First-principles data

CGe$_{4}$Si$_{3}$ [Cm], -2.4% (001) biaxial strain | DFT (r2SCAN) | longest distance from Si to its first shell of neighbours 2.395 Å | strain normal to the (001) plane 1.562 %
Sn2GeSiO8 [Pmmm], +1% biaxial strain in the (100) plane | DFT (r2SCAN) | longest distance from Si to its first shell of neighbours 1.965 Å | strain normal to the (100) plane -0.664 %
ordered Si$_{0.5}$Sn$_{0.5}$ [Cm], -2% (010) biaxial strain | DFT (PBEsol) | longest distance from Si to its first shell of neighbours 2.649 Å | strain normal to the (010) plane 1.444 %
GeSi2N4 [P21/m], +0.8% uniaxial strain along [001] | DFT (PBE) | longest distance from Si to its first shell of neighbours 1.764 Å | mean transverse strain -0.224 %
GeSiTaTi [Pmmm], -1.5% (001) biaxial strain | DFT (PBEsol) | longest distance from Si to its first shell of neighbours 2.996 Å | strain normal to the (001) plane 1.517 %
CN$_{4}$Si$_{2}$ [Aea2] | DFT (PBEsol) | longest distance from Si to its first shell of neighbours 1.735 Å
Mo$_{2}$Si$_{6}$W [C222], +1% (010) biaxial strain | DFT (r2SCAN) | longest distance from Si to its first shell of neighbours 2.695 Å | strain normal to the (010) plane -0.446 %
PdNi3Si4 [Pm], +3% biaxial strain in the (001) plane | DFT (LDA) | longest distance from Si to its first shell of neighbours 2.846 Å | strain normal to the (001) plane -3.193 %
protoenstatite (MgO$_{3}$Si), +2.4% (001) biaxial strain | DFT (LDA) | longest distance from Si to its first shell of neighbours 1.667 Å | strain normal to the (001) plane -1.405 %
SnSi4Ge5 [Imm2], +1% biaxial strain in the (001) plane | DFT (r2SCAN) | longest distance from Si to its first shell of neighbours 2.439 Å | strain normal to the (001) plane -0.720 %
Co2Ni2GeSi3 [Pm], +2% uniaxial strain along [001] | DFT (PBEsol) | longest distance from Si to its first shell of neighbours 2.658 Å | mean transverse strain -0.740 %
ordered TiGe$_{0.25}$Si$_{1.75}$ [C2], +3% uniaxial deformation along [001] | DFT (r2SCAN) | longest distance from Si to its first shell of neighbours 3.263 Å | mean transverse strain -0.362 %